Ti₂TaVGe₂Si₆ in C2; TPSS (remark: doubtful: it includes the strain energy of another functional's geometry); energy of mixing from TiVGeSi3 and TiTaGeSi3 in the C2 structure 0.900 meV/atom